Calculated properties

tetragonal Ba2PbZrO6 (space group P4/mmm, #123) was studied in DFT (PBE), where its theoretical band gap E_g equals 0.20 eV.